Computed values

Crystal	Symmetry	System	Method	Remark	Result
CaSr5O6	C2/m, monoclinic	-	r2SCAN+D3(BJ)-ATM	without LO-TO splitting	highest Γ-point phonon frequency 448 cm-1
SnBa3O4	I4/mmm, tetragonal	-	GGA-PBEsol	-	enthalpy of formation -2.08 eV per atom
SiC2N4	Pn-3m	at 3 GPa	r²SCAN	-	cell volume per atom 20.4 Å3/atom
Mg2ZnBN3	P63/mmc	-	r²SCAN	-	unit-cell parameter a 3.443 angstrom; cell length c 16.47 angstrom; mass per unit volume 3.276 g/cm³; mean nearest-neighbor separation 1.739 angstrom
PbCd4Se5	Imm2	-	GGA-PBEsol	-	enthalpy of formation -0.49 eV per atom
ZnNb2Hf2	I4/mmm, tetragonal	-	r²SCAN	-	cell volume per atom 18.8 Å3/atom
AlLuY2O	P4/mmm, tetragonal	-	MACE-MPA-0 (machine-learned potential)	-	cell volume per atom 21.1 Å3/atom
Co4LuLa3Si4	I4mm, tetragonal	-	HSE06	doubtful	computed electronic band gap 0.45 eV